Computed values

Q: What does r²SCAN+rVV10 with HSE06 band edges give for rhombohedral CdCN2(01-12) deposited on SiO2(001) [P4_12_12]?
A: The valence band offset (CdCN2 relative to SiO2) is 2.22 eV and the conduction band offset (CdCN2 relative to SiO2) is -1.74 eV.

Q: What does r²SCAN+rVV10 with HSE06 band edges give for P-4m2 InGaAs2(001) [zincblende (100)] on Pnma Cs2S(001)?
A: The valence band offset (InGaAs2 relative to Cs2S) is 0.657 eV and the conduction band offset (InGaAs2 relative to Cs2S) is -2.00 eV.